Computed values

r2SCAN meta-GGA predicts that Co40Fe40Hf20 metallic glass (at.%) (remark: a learned potential made the glass; some cells are partly ordered; this method failed its lab check) has a vibrational thermal conductivity at 300 K of 0.57 W/(m K).
r2SCAN meta-GGA gives Co65Nb16B19 metallic glass (remark: a learned potential made the glass; this method failed its lab check) a vibrational thermal conductivity at 300 K of 0.84 W/(m K).
r2SCAN meta-GGA gives Fe75B25 metallic glass (at.%) (remark: a learned potential made the glass; this method failed its lab check) a vibrational thermal conductivity at 300 K of 0.92 W/(m K).
r2SCAN meta-GGA predicts that amorphous Fe57B20Hf13Zr10 (remark: a learned potential made the glass; this method failed its lab check) has a vibrational thermal conductivity at 300 K of 0.58 W/(m K).
r2SCAN meta-GGA predicts that amorphous Fe73B27 (remark: a learned potential made the glass; this method failed its lab check) has a vibrational thermal conductivity at 300 K of 0.91 W/(m K).
r2SCAN meta-GGA gives Fe78Si13B9 metallic glass (remark: a learned potential made the glass; this method failed its lab check) a vibrational thermal conductivity at 300 K of 0.94 W/(m K).
r2SCAN meta-GGA predicts that a-Fe56Si16B16P12 (remark: a learned potential made the glass; this method failed its lab check) has a vibrational thermal conductivity at 300 K of 0.77 W/(m K).
r2SCAN meta-GGA gives Co63Cr20Zr17 metallic glass (remark: a learned potential made the glass; this method failed its lab check) a vibrational thermal conductivity at 300 K of 0.79 W/(m K).
r2SCAN meta-GGA predicts that amorphous Co63Ti14Ta12B11 (remark: a learned potential made the glass; this method failed its lab check) has a vibrational thermal conductivity at 300 K of 0.64 W/(m K).
r2SCAN meta-GGA predicts that Fe74Al13B13 metallic glass (remark: a learned potential made the glass; this method failed its lab check) has a vibrational thermal conductivity at 300 K of 0.93 W/(m K).
r2SCAN meta-GGA gives Co71Mo6B5P18 metallic glass (remark: a learned potential made the glass; this method failed its lab check) a vibrational thermal conductivity at 300 K of 0.83 W/(m K).
r2SCAN meta-GGA gives Fe78Zr10B12 metallic glass (remark: a learned potential made the glass; this method failed its lab check) a vibrational thermal conductivity at 300 K of 0.84 W/(m K).
r2SCAN meta-GGA gives Fe70Co17Hf5B8 metallic glass (remark: a learned potential made the glass; this method failed its lab check) a vibrational thermal conductivity at 300 K of 0.82 W/(m K).
r2SCAN meta-GGA gives amorphous Co75B20Ti5 (remark: a learned potential made the glass; this method failed its lab check) a vibrational thermal conductivity at 300 K of 0.93 W/(m K).
r2SCAN meta-GGA predicts that amorphous Co63Ni23Hf14 (remark: a learned potential made the glass; some cells are partly ordered; this method failed its lab check) has a vibrational thermal conductivity at 300 K of 0.70 W/(m K).
r2SCAN meta-GGA gives Fe65Hf19B16 metallic glass (remark: a learned potential made the glass; this method failed its lab check) a vibrational thermal conductivity at 300 K of 0.52 W/(m K).